* monoclinic In2PaBr6 (P21/c): r2SCAN+rVV10 calculated least direct gap 1.22 eV, calculated band gap with spin-orbit coupling 0.99 eV
* C7H10N2O2 (P-1): r2SCAN+SOC valence spin splitting 0.00 meV, valence spin splitting coefficient α 0.00 eV Å, conduction spin splitting 0.00 meV, conduction spin splitting coefficient α 0.00 eV Å